Simulation summary

At the r2SCAN+rVV10 level, fluorinated hexagonal La2O3(0001) with F in a reconstructed form, after substituting 2 F for each of 1.7 O per nm² (1.20 nm² surface cell) (remark: from a provisional projection) shows an average per-bond F–La ICOHP of introduced fluorine (coordinated by 4 La, at least one exceeding its height by more than 0.6 Å) of -2.20 eV and a F–La bond order ⟨ICOBI⟩ for added F with 4-fold La coordination and at least one bonded La more than 0.6 Å above it of 0.23.